{"formula": "Sr4TeSe3", "sg": "P2/c", "xc": "r²SCAN+rVV10", "average Bader charge of Sr [e]": 1.50, "average Bader charge of Te [e]": -1.46, "average Bader charge of Se [e]": -1.51}